First-principles data

When lautite (AsCuS) ((010) biaxial strain, ε = +1%) is calculated with r2SCAN, the distance from S to its farthest first-shell neighbor is 2.300 Å and the (010) out-of-plane strain is -0.782 %.
We ran PBE+D3(BJ) on HfS<sub>2</sub>Se<sub>6</sub>Sn<sub>3</sub> [P3m1] (remark: without LO-TO splitting) and found that its highest-frequency Γ mode without LO–TO splitting is 315 cm-1.